Calculated properties

SiH2I2* dissociation to SiHI2* + H* over Si-precovered, Si-terminated TaSi2(10-12) (11.8 adatoms/nm²), surface cell area 1.53 nm²; r²SCAN+rVV10//rev-vdW-DF2 (remark: not checked against measurements); reaction energy with each species adsorbed separately: -1.32 eV
vitreous Ta2O5, reaction Ta-O + CH3OH → Ta-OCH3 + H-O of one molecule with one Ta-O bond, lowest value found among bonds of this type; rev-vdW-DF2 on r²SCAN+rVV10 geometries (remark: the same calculation in r2SCAN+rVV10 missed its lab check on reaction energies; a learned potential made the glass; the search is unsure in glasses with a metal; the attacked bond doesn't fully break); overall reaction energy from the free gas molecule and guest-free glass to the product (negative if downhill): -0.39 eV
reaction Ta((CH3)3CN)(N(CH3)2)3(NH2)* → Ta((CH3)3CN)(N(CH3)2)3* + NH2* on N-terminated ε-TaN(10-11); r²SCAN+rVV10//rev-vdW-DF2 (remark: this method puts whole depositions too far uphill); reaction energy with each species adsorbed separately: -1.15 eV
vitreous In2O3, reaction In-O + CH3OH → In-OCH3 + H-O of one molecule with one In-O bond, at one representative 2.19 Å In–O bond, attacked In coordinated by 6 O, leaving O by 4 In at 97°, 98° and 99° to that bond; rev-vdW-DF2 on r²SCAN+rVV10 geometries (remark: the same calculation in r2SCAN+rVV10 missed its lab check on reaction energies; a learned potential made the glass; other bonds change too; the search is unsure in glasses with a metal; the molecule splits at another bond first; the attacked bond doesn't fully break); overall reaction energy from the free gas molecule and guest-free glass to the product (negative if downhill): 3.55 eV